First-principles data

According to rev-vdW-DF2, CH3CH(CH3)OH adsorbed on the (111) face of rhodium after preadsorption of 1.9 C5H4CH3 groups per nm² (surface cell area 1.57 nm²) has a longest C-C bond length within the adsorbate of 1.52 Å and a C-O bond length within the adsorbate of 1.46 Å. At the rev-vdW-DF2 level, Hf(MeCp)2(NH2) adsorbed on Hf/N-terminated HfN(100) shows a longest C-C bond length within the adsorbate of 1.49 Å and a Hf-N bond length within the adsorbate of 2.28 Å. According to rev-vdW-DF2, Co(EtCp)2 adsorbed on Si-terminated CoSi2(111) precovered with 4.7 I per nm² (surface cell area 1.49 nm²) (remark: includes a transfer of charge that depends on the cell, and is probably overstated) has a longest C-C bond length within the adsorbate of 1.53 Å and a longest Co-C bond length within the adsorbate of 2.06 Å.